First-principles data

Within DFT-r2SCAN, the (100) surface plane of AuTlSe2 (space group I-4m2, No. 119) (d_slab = 9.1 Å) is found to have a nearest-neighbor distance averaged over all atoms of 2.647 Å, a film thickness (nucleus to nucleus) of 9.263 Å and a shortest interatomic distance of 2.342 Å.

Cr on the vanadium site in V2CP MAX phase (25% Cr substitution) was studied in DFT-PBEsol, where its density of states within about 0.4 eV of the Fermi energy equals 0.654 states/eV per atom.